At the the learned potential PET-OMATPES, at its own relaxed structure and not DFT's level, monoclinic CaNiSnN2 (P2/m) shows an equilibrium volume predicted by a machine-learned interatomic potential of 18.06 Å^3/atom, a MLIP formation energy (MLIP-relaxed structures) of -0.206 eV per atom and a ΔE_MLIP vs. competing phases (all phases MLIP-relaxed) of 294 meV atom⁻¹.
According to r2SCAN+U, monoclinic MgNiZrO4 (P2_1/c) has a magnetization M of 0.00 μ_B/atom.